RPA@r2SCAN gives trigonal Sc$_{2}$CuGa$_{3}$ intermetallic [P3m1] an energy of formation of -0.59 eV/atom.